| crystal | space group | functional | calculated band gap [eV] |
|---|---|---|---|
| CrHfN | P4/nmm, #129 | HSE06 | 0.00 |
| C4H9NO | P21/c | HSE06 | 6.62 |
| PaVO4F | C2/m, #12 | HSE06 | 2.48 |
| Cs4USe4 | I-42m, #121 | r2SCAN+rVV10 | 0.96 |
| FeGeS | P21/c, #14 | HSE06 | 1.45 |
| Ba8In3Ga2 | Cmmm, #65 | r²SCAN | 0.00 |
| Na2Cr2SiS6 | C2/m | r²SCAN | 2.10 |
| Rb3Se2S | P-62m | HSE06 | 1.89 |
| CaSn(PO4)2 | C2/m, #12 | HSE06 | 5.50 |
| CsAg2CeCl6 | R-3, #148 | HSE06 | 4.52 |
| RbFeScS3 | Cmcm, #63 | HSE06 | 1.80 |
| Li3AlBi2 | Ibam, #72 | HSE06 | 0.17 |